Computed values

Ir$_2$Si$_3$ [Pnma] by r2SCAN => formation energy per atom -0.62 eV/atom
K$_2$Na$_6$Bi$_2$O$_4$Te$_3$ [P-1] by r2SCAN+rVV10 => formation energy per atom -1.24 eV/atom